[HISS + one-dimensional multiphonon theory with HSE06 coupling] alpha-Al2O3 in R-3c, Pt(Al), total magnetization (μB): 0 for q = +1, 1 for q = 0 (remark: from an extrapolated curve; other routes probably dominate; such values missed their lab check badly, and real capture can be far faster): direct MPE electron capture cross section at 300 K (initial charge +1) = 2.2e-22 cm²
[DD-r²SCAN + one-dimensional multiphonon theory with HSE06 coupling] low quartz (SiO2), P(Si)-Sn(Si) complex, M_tot = 1 μ_B at q = 0, M_tot = 0 μ_B at q = -1, metastable state at q = -1 (remark: such values missed their lab check badly, and real capture can be far faster): direct MPE electron capture cross section at 300 K (initial charge 0) = 6.3e-19 cm²
[HSE06 + one-dimensional multiphonon theory] InGaZnO4 in P2/m, Si(Ga)-F(i) complex, cation-ordered structure, total magnetic moment 2 μB for q = +2 and 1 μB for q = +1 (remark: the same atoms are lower as another defect; the pair isn't bound at some charges; other routes probably dominate; such values missed their lab check badly, and real capture can be far faster): direct multiphonon hole capture cross-section at 300 K, charge state +1 = 2.3e-23 cm², direct multiphonon hole capture cross-section at 450 K, charge state +1 = 6e-22 cm², hole capture coefficient Cp at 300 K by direct multiphonon capture, initial charge state +1 = 1.9e-16 cm³/s, activation energy of the hole capture cross section near 300 K for charge state +1 = 0.24 eV
[HISS + one-dimensional multiphonon theory with HSE06 coupling] w-AlN, W(Al), total magnetization (μB): 3 for q = 0, 4 for q = -1 (remark: the spin is unsure; depends on where the coupling is taken; such values missed their lab check badly, and real capture can be far faster): direct MPE electron capture cross section at 300 K (initial charge 0) = 4.6e-17 cm²